Simulation summary

Ba2NbVS6 (C2/m) | r2SCAN | hole mass (along b) 1.4 m_e | hole mass (at 7° from the normal to the bc plane) 1.6 m_e | hole mass (at 7° from c) 2.7 m_e
Na5NiO2(CO3) (Pmm2) | r2SCAN+U | hole mass (along b) 33 m_e
C36H34N4O4 (P-1) | r2SCAN+rVV10 | hole mass (at 16° from the normal to the ac plane) 1.4 m_e | hole mass (at 5° from [101]) 3.4 m_e | hole mass (at 18° from [11−1]) 15 m_e
CaSc2HfS6 (R3) | r2SCAN | hole mass (in the ab plane) 1.2 m_e | hole mass (along c) 0.49 m_e
CoSb(PO4)2 (P-1) | r2SCAN+U | hole mass (along a) 8.3 m_e
CePrO2Te (I4mm) | r2SCAN | hole mass (in the ab plane) 33 m_e | hole mass (along c) 18 m_e
TlCuAsBr6 (C2) | r2SCAN+rVV10 | hole mass (at 9° from the normal to the ab plane) 1.1 m_e | hole mass (along b) 2.1 m_e | hole mass (at 9° from a) 2.3 m_e
SrAl2Te4 (P4/nbm) | r2SCAN+rVV10 | hole mass (in the ab plane) 0.57 m_e | hole mass (along c) 0.78 m_e